orthorhombic ZnCo3F8 (space group C222); r2SCAN+U; Curie Weiss temperature: -55 K
Zr6MnAg (space group I4/mmm); r2SCAN meta-GGA; Curie Weiss temperature: 182 K
tetragonal VPd5Zn (space group P4/mmm); r2SCAN meta-GGA; Curie Weiss temperature: -145 K
tetragonal V4GaAl (space group P4/mmm); r2SCAN meta-GGA (remark: The state that began with all its spins parallel has lost its moments, and lies 4.6 meV per spin above this order in r2SCAN, which is far less than parallel spins do in the model. So its spins don't follow the model, and none of these values can be relied on); Curie Weiss temperature: -39 K